We ran r²SCAN on AmNaBO$_{3}$ (C2/m, No. 12) and found that its μ_Am is 6.32 Bohr magnetons.

We ran r²SCAN on Li6CuF8 (I4/mmm) and found that its μ_Cu is 0.77 Bohr magnetons.

We ran r2SCAN+U+rVV10 on MnKCs$_{2}$Cl$_{6}$ (I4/mmm, No. 139) and found that its μ_Mn is 3.75 Bohr magnetons.

We ran r2SCAN+U on Cr$_{3}$MnO$_{8}$ (Cmc2$_{1}$, No. 36) and found that its μ_Mn is 2.72 Bohr magnetons.

When SnTi$_{3}$ (Pm$\bar{3}$n, No. 223) is calculated with r²SCAN, the μ_Ti is 0.84 Bohr magnetons and the μ_Sn is -0.05 Bohr magnetons.

When Pu$_{3}$Cl$_{3}$F$_{5}$ (P$\bar{6}$2m, No. 189) is calculated with r²SCAN, the μ_Pu is 4.70 Bohr magnetons.

We ran r²SCAN on Zn$_{2}$Ca$_{3}$Sr$_{2}$ (C2/m, No. 12) and found that its μ_Zn is 0.15 Bohr magnetons.

We ran r2SCAN+rVV10 on Rb2Pu2HfSe6 (C2/m) and found that its μ_Pu is 4.81 Bohr magnetons.